Q: What does r2SCAN give for interstitial N next to interstitial N in wurtzite AlN in P63mc (charge -1, C1 symmetry, local vibrational mode: the 2nd highest of 3 found about its light atoms, mainly a stretch of N-N) (remark: the defect has a further local mode, which wasn't calculated)?
A: The isotope shift of the harmonic wavenumber (¹⁵N in place of ¹⁴N at both of the defect's N) is -19.1 cm-1 and the isotope shift of the harmonic wavenumber (¹⁵N in place of ¹⁴N at an N 1.44 Å from the defect's N) is -14.2 cm-1.

Task: estimate the r2SCAN result for the Al<sub>C</sub>–B<sub>C</sub> pair in diamond (carbon) (charge +1, nearly C3v symmetry, local vibrational mode: the highest of 2).
Answer: isotope shift of the harmonic wavenumber (¹⁰B in place of ¹¹B at the defect's B) 21.3 cm-1

Q: What does r2SCAN give for the C<sub>As</sub>–Vac<sub>As</sub> pair in zinc-blende gallium arsenide (charge 0, C1 symmetry, local vibrational mode: the 2nd highest of 3)?
A: The isotope shift of the harmonic wavenumber (¹³C in place of ¹²C at the defect's C) is -20.8 cm-1.